Computed values

Within ωB97M-V/SMD//B3LYP-D4, the aqueous reaction HfF3-OSi(OH)3 + H3PO4 (Hf–O cleavage, Hf silicate cluster model) (microsolvated by 3 extra waters, 1 mol/L etchant, metal binds the entering ligand first) (remark: this method missed its lab check; includes the metal's uptake of water; the metal may hold too few waters; forms with a further bridge, which can be much lower, were left out) is found to have a Gibbs energy of the reactant complex relative to the separated reactants (25 °C) of -83.4 kJ/mol, a Gibbs energy of the first intermediate relative to the separated reactants (with the bond whole and a new group other than water on the metal, 25 °C) of -46.9 kJ/mol, a Gibbs energy of the second intermediate relative to the separated reactants (with the bond whole and a new group other than water on the metal, 25 °C) of -101.7 kJ/mol, a Gibbs energy of the third transition state relative to the separated reactants (H transfer, 25 °C) of -85.3 kJ/mol, a Gibbs energy of the third intermediate relative to the separated reactants (with the bond whole and a new group other than water on the metal, 25 °C) of -90.2 kJ/mol and a Gibbs energy of the product complex relative to the separated reactants (25 °C) of -99.4 kJ/mol. AlH(CH3)2I(a) → Al(CH3)2I(a) + H(a) on the Al-terminated (001) face of θ-CuAl2 was studied in optB88-vdW//rev-vdW-DF2 (remark: this method puts whole depositions too far uphill), where its reaction energy (each species adsorbed separately) equals 0.20 eV. Within r²SCAN, wurtzite Al0.67Sc0.33N doped with 16.7% La on the cation sites ((0001) film biaxially strained by -2%, one Al24Sc16La8N48 SQS, P reversal in 48 f.u., lowest path found, path unconstrained) (remark: not checked against measurements) is found to have a switching barrier of 33.1 meV per formula unit. Al on Zn's site with added H near the interface of amorphous Al2O3 on amorphous InGaZn4O7 (0.1 Å into the amorphous InGaZn4O7 from interface 1) was studied in TASK (remark: one site in one model; a metastable level in HSE06; the glass itself may hold the carrier; the passivant doesn't stay bonded at the defect; the same calculation in HSE06 missed its lab check), where its transition level above valence band of amorphous InGaZn4O7 (+1/0) equals 0.41 eV.